Crystal  Symmetry  System  Functional  Surface V_O formation energy [eV]
K2ZrO3 (potassium zirconate)  Pnma  -  DFT (r2SCAN)  5.49
CaCu2O4  I41/a  element: O, face: (1 0 1)  DFT (r2SCAN)  0.24
CaO6SnTe  P312  -  DFT (r2SCAN)  2.54
Mg8O16V5  P1  -  r2SCAN+U  4.39
MnTiO3 (manganese(II) titanate)  R3c  -  r2SCAN+U  4.66
GdMnO4  I41/amd  element: O, face: (1 0 0)  r2SCAN+U  1.83
GaV3O9  C2/c  element: O, face: (1 1 -2)  r2SCAN+U  1.94
ferberite (FeWO4)  P2/c  element: O, face: (0 0 1)  r2SCAN+U  4.24